PBE gives monoclinic GaAlO3 an electron effective mass of 0.31 m_e.
PBEsol predicts that tetragonal In4Ga3AlN8 (#81) (+2% biaxial strain in the (001) plane) has an electron effective mass of 0.07 m_e.
rev-vdW-DF2 predicts that WSeTe (P-6m2) (-1.5% biaxial strain in the (0001) plane) (remark: doubtful) has an electron effective mass of 0.48 m_e.
LDA predicts that LiNbO3-type zinc metagermanate (#161) (+2% biaxial strain in the (10-10) plane, other dimensions held) has an electron effective mass of 0.21 m_e.
PBE predicts that cubic perovskite cesium cadmium fluoride (#221) (-0.8% biaxial strain in the (001) plane) has an electron effective mass of 0.41 m_e.
PBE gives monoclinic Ge3Si13 (#8) (+2% uniaxial strain along [100]) an electron effective mass of 0.31 m_e.
non-SCC DFTB+LJ (tight binding) predicts that hexagonal boron nitride (-2.4% biaxial strain in the (0001) plane) has an electron effective mass of 0.53 m_e.
LAK gives Sr2TiPbO6 (I4/m) an electron effective mass of 0.39 m_e.